Simulation summary

* 3C-SiC (F-43m), K dopant on a C site (K_{C}), charge +3, no free-carrier scattering, 1e20 defects/cm³: HSE06 (partly with r²SCAN force constants) + T-matrix and Boltzmann transport (remark: the same calculation in r2SCAN missed its lab check on dopants that give free carriers; the defect's scattering is probably a little low; from a small supercell, whose images affect the defect strongly) mode-averaged phonon-defect scattering rate at ν = 2 THz 1.1 ns⁻¹, mode-averaged phonon-defect scattering rate at ν = 3 THz 220 ns⁻¹, mode-averaged phonon-defect scattering rate at ν = 4 THz 43 ns⁻¹, mode-averaged phonon-defect scattering rate at ν = 6 THz 44 ns⁻¹, mode-averaged phonon-defect scattering rate at ν = 8 THz 150 ns⁻¹, mode-averaged phonon-defect scattering rate at ν = 12 THz 160 ns⁻¹
* β-Ga2O3 (C2/m), As dopant on a Ga site (As_{Ga}), octahedral Ga site, neutral, 1e20 defects/cm³: HSE06 (partly with r²SCAN force constants) + T-matrix and Boltzmann transport (remark: the same calculation in r2SCAN missed its lab check; the longest shear waves are probably too slow) mode-averaged phonon-defect scattering rate at ν = 1 THz 0.13 ns⁻¹